DFT results

## InSb2Se4I in C2/m
DFT-r2SCAN results
remark: without LO-TO splitting
ω_max(Γ): 200 cm^-1

## Al2Nb2O7 in C2/m
DFT-HSE06 results
E_form: -2.8 eV atom⁻¹

## CuNbO3 in R3c
DFT-r2SCAN results
magnetic moment per atom: 0.0 μ_B/atom

## (001)-oriented chalcopyrite MgSnAs2 surface
r2SCAN+rVV10 results
surface energy γ: 0.9 J m-2

## MgTi3N4 in Pm-3m
DFT-r2SCAN results
average volume per atom: 9 Å³/atom

## Tl3TaS2 in R3m
r2SCAN+rVV10 results
magnetic moment per atom: 0.0 μ_B/atom

## TlPt3O6 in Cmmm
DFT-PBEsol results
average volume per atom: 12 Å³/atom

## CsI in Fm-3m
DFT-r2SCAN results
magnetic moment per atom: 0.0 μ_B/atom

## ScFePt2 in P4/mmm
DFT-r2SCAN results
average volume per atom: 15 Å³/atom

## In2GeTe3 in Immm
r2SCAN, from the optical spectrum results
Drude plasma frequency: 4.93 eV

## GeSbS in Pnna
HSE06+D3 results
calculated energy gap: 1.8 eV

## KCaWReO8 in P2/c
DFT-r2SCAN results
elastic shear modulus: 23 GPa
modulus of elasticity in tension: 60 GPa

## NaUF4 in P3
r2SCAN+U results
remark: the magnetic order is undecided
largest atom-resolved magnetic moment: 2.55 μ_B
saturation magnetic polarisation Js: 0.14 T
energy by which FM order is favored over the best competing order: -4 meV per magnetic atom

## Sr6Y2ZrN6 in P-31m
DFT-r2SCAN results
magnetic moment per atom: 0.0 μ_B/atom

## Bi2AsS2 in C2/m
r2SCAN+rVV10 results
magnetic moment per atom: 0.0 μ_B/atom

## Y2Bi2Te in P4/nmm, spin-orbit: if heavy
the Boltzmann equation for a metal (on r2SCAN's electron-phonon coupling, with PBEsol's spin-orbit correction) results
r2SCAN electron-phonon resistivity at 300 K, SOC-corrected where applicable: 35.91 μΩ-cm
phonon-limited resistivity at 300 K along the most conductive direction (r2SCAN, with any spin-orbit correction): 24.45 μΩ-cm
maximum-to-minimum directional resistivity ratio from r2SCAN with any spin-orbit coupling correction: 23.33
electron MFP at 300 K (r²SCAN, incl. SOC correction if any): 11.0 nm
Drude momentum relaxation time of electrons at 300 K in r2SCAN, with any spin-orbit coupling correction included: 12.1 fs
300 K resistivity of 8-nm-wide square nanowires from r2SCAN, corrected for spin-orbit interaction where applicable: 59.3 μΩ-cm

## AuBi2 in P-3m1
r2SCAN+rVV10 results
average volume per atom: 28 Å³/atom

## Be2Si6H11 in P-1
DFT-r2SCAN results
average volume per atom: 16 Å³/atom

## GeN in Cmc21
DFT-r2SCAN results
ρ_calc: 4.84 g/cm3
formation energy with respect to competing phases: 95 meV/atom
atomization energy per atom: 4.38 eV atom⁻¹

## Li2HgGeTe4 in I-42m
HSE06+D3 results
magnetic moment per atom: 0.0 μ_B/atom

## Cu2Mn3S4 in Cc
DFT-r2SCAN results
largest atom-resolved magnetic moment: 4.13 μ_B
saturation magnetic polarisation Js: 0.00 T
energy by which FM order is favored over the best competing order: -169 meV per magnetic atom

## (010)-oriented Bi(CO3)F surface in Amm2
r2SCAN+rVV10 results
ionisation energy: 7.0 eV

## Ta4CrSi3 in I4/mcm
DFT-r2SCAN results
ρ_calc: 11.83 g/cm3
formation energy with respect to competing phases: -1 meV/atom
atomization energy per atom: 6.75 eV atom⁻¹
DOS at the Fermi level: 0.27 per eV per atom

## RhIrS3 in R-3, temperature: 600, carriers: electrons, doping: 19
r2SCAN's bands with HSE06's correction to the gap (with spin-orbit coupling) results
calculated Eg (with SOC): 1.59 eV

## Ba3Lu2Y2O9 in R3, temperature: 300
DFT-HSE06 results
lattice thermal conductivity along the c axis at 300 K (BTE, HSE06): 1.55 W/m-K

## ScS in P63/mmc
DFT-r2SCAN results
product λ⟨ω²⟩ of EPC constant and mean square phonon frequency in r2SCAN, with any SOC correction: 201 meV²
Allen-Dynes logarithmic average frequency ωln (r2SCAN, any SOC correction included): 23.0 meV

## TcAlGe in P4/mmm
DFT-r2SCAN results
elastic shear modulus: 145 GPa
modulus of elasticity in tension: 346 GPa

## MoAlGe in P3212
DFT-r2SCAN results
B0: 176 GPa

## CaLa2C6 in P21/c
DFT-HSE06 results
calculated lowest direct bandgap: 2.27 eV

## Ba4Al6O13 in I-43m
an optimally tuned hybrid (PBE-based) results
tuned short-range exact-exchange mixing parameter: 24.0 %
⟨r²⟩ − ⟨r⟩² of the Wannier function used for tuning: 2.12 Å²

## CaRe2O8 in I-4, temperature: 300
Boltzmann equation in PET-MAD, on a structure that the potential relaxed and DFT didn't results
orientationally averaged κph at T = 300 K from the BTE with MLIP force constants: 1.18 W/m-K
κph at 300 K along the most thermally conductive direction, from the BTE using a machine learning potential (MLP): 1.23 W/m-K
lattice contribution to the thermal conductivity at 300 K, minimized over direction (Boltzmann equation, ML interatomic potential): 1.15 W/m-K
anisotropy factor κ_lat(max)/κ_lat(min) at T = 300 K from the BTE with MLIP force constants: 1.07
isotopically pure mean κL at 300 K (MLIP, BTE): 1.18 W/m-K
avg. phonon linewidth/frequency (300 K, BTE, ML potential): 5.28 %

## BaFe2N2 in Ibam
DFT-r2SCAN results
average volume per atom: 18 Å³/atom